Computed values

compound  symmetry  case  theory  remark  result
monoclinic ZrO2  P21/c  Sr on Zr's site, charge -1, spin 1/2, about C1 symmetry, nucleus: Zr with 7 O at 2.03 to 2.44 Å, 2.04 Å from the atom with the most spin  DFT-HSE06  this charge is never the stable one  quadrupole coupling eQVzz/h of ⁹¹Zr 28.6 MHz; field-gradient asymmetry η 0.47; net spin on the atom (in its Voronoi cell) -0.018 electrons; net s spin on the atom (in its PAW sphere) -0.003 electrons; net p spin on the atom (in its PAW sphere) -0.001 electrons; net d spin on the atom (in its PAW sphere) -0.013 electrons
HfZrO4  Pc  Al on Zr's site next to F on O's site, polar orthorhombic phase, Hf and Zr in alternate (001) planes, charge -1, spin 1/2, on the O site with 1 Hf and 2 Zr at a mean 2.11 Å, about C1 symmetry, nucleus: Zr with 7 O at 2.06 to 2.29 Å, 3.49 Å from the atom with the most spin  r²SCAN on HSE06 geometries  not checked against measurements  quadrupole coupling eQVzz/h of ⁹¹Zr -18.6 MHz